Calculated properties

Q: What does DFT (PBEsol) give for cubic Na2AgRhCl6 in No. 225?
A: The electron band mass is 0.41 m_0.

Q: What does r2SCAN meta-GGA give for orthorhombic InAlN2 in No. 26?
A: The electron band mass is 0.20 m_0.

Q: What does rev-vdW-DF2 give for trigonal Hf2SnS2Se4 in No. 156 (remark: doubtful: the gap is so narrow that the bands may be inverted)?
A: The electron band mass is 0.43 m_0.

Task: estimate the DFT-LDA result for triclinic Ge3H10Cl2N2O4 in No. 2.
Answer: electron band mass 1.06 m_0

Q: What does vdW-DF-cx give for orthorhombic RbHg2AlTe4 in No. 23?
A: The electron band mass is 0.22 m_0.

Task: estimate the r2SCAN meta-GGA result for tetragonal Cu2InGaTe4 in No. 121 (remark: doubtful: the gap is so narrow that the bands may be inverted).
Answer: electron band mass 0.16 m_0

Task: estimate the DFT (PBEsol) result for monoclinic Be3ZnS3Te in No. 6.
Answer: electron band mass 0.47 m_0

Q: What does HSE06 hybrid DFT give for monoclinic Na2ScPSe2S2 in No. 10?
A: The electron band mass is 0.26 m_0.

Q: What does DFT (PBEsol) give for rhombohedral Cs2Rb2HgSb2 in No. 166 (+2% equibiaxial strain in (0001))?
A: The electron band mass is 0.26 m_0.

Q: What does r2SCAN meta-GGA give for tetragonal CsCu2P in No. 141 (at a pressure of 0.5 GPa)?
A: The electron band mass is 0.40 m_0.

Q: What does HSE12 give for rock-salt AlN (-3% strain along [110], no Poisson relaxation)?
A: The electron band mass is 0.35 m_0.

Task: estimate the DFT (PBEsol) result for tetragonal MgAg2ZrSe4 in No. 82.
Answer: electron band mass 0.77 m_0

Q: What does r²SCAN+D3(BJ)-ATM+SOC give for triclinic C12H10P2Te2 in No. 1?
A: The electron band mass is 2.52 m_0.

Q: What does DFT-LDA give for PbFCl-type BiOBr (-3% equibiaxial strain in (001))?
A: The electron band mass is 0.33 m_0.

Q: What does DFT (PBEsol) give for monoclinic CuBS2 in No. 4 (-0.75% axial strain in the [001] direction)?
A: The electron band mass is 0.71 m_0.

Q: What does r2SCAN meta-GGA give for monoclinic Ca2GeS3 in No. 15 (remark: doubtful)?
A: The electron band mass is 0.62 m_0.